Simulation summary

We ran r2SCAN on Ti6MoFe [I4/mmm] ([001] axis strained uniaxially by +1.5%) and found that its unit-cell parameter a is 4.340 Å, its c lattice constant is 13.53 Å, its ρ_calc is 5.722 g/cm^3, its mean nearest-neighbour (NN) spacing is 2.688 Å, its shortest bond length from Mo to its first coordination sphere is 2.621 Å and its d_max from Mo to its first coordination shell is 2.621 Å.
We ran r2SCAN on Nb5Ru [P4/mmm] ((001)-plane biaxial strain: -1%) and found that its unit-cell parameter a is 3.207 Å, its c lattice constant is 9.901 Å, its ρ_calc is 9.225 g/cm^3, its mean nearest-neighbour (NN) spacing is 2.792 Å, its shortest bond length from Ru to its first coordination sphere is 2.765 Å and its d_max from Ru to its first coordination shell is 2.765 Å.
When ordered Al0.5Ga0.5N [P3m1] (P3m1 configuration, 25% heteroatomic pairs) is calculated with r2SCAN, the unit-cell parameter a is 3.146 Å, the c lattice constant is 10.19 Å, the ρ_calc is 4.744 g/cm^3 and the mean nearest-neighbour (NN) spacing is 1.909 Å.
When Cd2HfTiO6 [R3] (+3% uniaxial strain along [0001]) is calculated with HSE06, the unit-cell parameter a is 5.342 Å, the c lattice constant is 15.42 Å, the ρ_calc is 7.152 g/cm^3, the mean nearest-neighbour (NN) spacing is 2.018 Å, the shortest bond length from Hf to its first coordination sphere is 2.019 Å and the d_max from Hf to its first coordination shell is 2.139 Å.
When ZrSeTe [P3m1] is calculated with r2SCAN+rVV10, the unit-cell parameter a is 3.879 Å, the c lattice constant is 19.55 Å, the ρ_calc is 5.822 g/cm^3, the mean nearest-neighbour (NN) spacing is 2.788 Å, the shortest bond length from Te to its first coordination sphere is 2.889 Å and the d_max from Te to its first coordination shell is 2.914 Å.
We ran PBEsol on Co3Ni7 [Amm2] and found that its unit-cell parameter a is 3.473 Å, its b is 3.474 Å, its c lattice constant is 17.19 Å, its ρ_calc is 9.407 g/cm^3, its mean nearest-neighbour (NN) spacing is 2.431 Å and its shortest bond length from Ni to its first coordination sphere is 2.427 Å.
When MoNi8 [I4/mmm] is calculated with PBEsol, the unit-cell parameter a is 7.434 Å, the c lattice constant is 3.523 Å, the ρ_calc is 9.647 g/cm^3 and the mean nearest-neighbour (NN) spacing is 2.472 Å.
We ran r2SCAN+D3(BJ) on C12H8Br2AuN4 [P-1] (at 10 GPa) and found that its unit-cell parameter a is 6.031 Å, its b is 6.779 Å, its c lattice constant is 7.395 Å, its ρ_calc is 3.734 g/cm^3, its mean nearest-neighbour (NN) spacing is 1.271 Å and its shortest bond length from H to its first coordination sphere is 1.074 Å.
We ran r2SCAN on Au5InF8 [R-3m] (remark: doubtful) and found that its unit-cell parameter a is 5.887 Å.
We ran r2SCAN on Sc8In2AlGa [Imm2] ((100)-plane biaxial strain: +3%) and found that its unit-cell parameter a is 4.832 Å, its b is 12.82 Å, its c lattice constant is 8.816 Å, its ρ_calc is 4.170 g/cm^3, its mean nearest-neighbour (NN) spacing is 2.941 Å and its shortest bond length from Al to its first coordination sphere is 2.883 Å.
We ran r2SCAN on CrRhNi2 [F222] (+1.2% biaxial strain in the (001) plane) (remark: doubtful) and found that its unit-cell parameter a is 5.170 Å, its b is 5.171 Å, its c lattice constant is 7.227 Å, its ρ_calc is 9.361 g/cm^3, its mean nearest-neighbour (NN) spacing is 2.570 Å and its shortest bond length from Cr to its first coordination sphere is 2.570 Å.
When Rb2FeF5 [P4/mmm] ([001] axis strained uniaxially by -1.5%) is calculated with HSE06, the unit-cell parameter a is 6.336 Å, the c lattice constant is 3.906 Å, the ρ_calc is 3.407 g/cm^3, the mean nearest-neighbour (NN) spacing is 2.190 Å, the shortest bond length from F to its first coordination sphere is 1.918 Å and the d_max from F to its first coordination shell is 1.953 Å.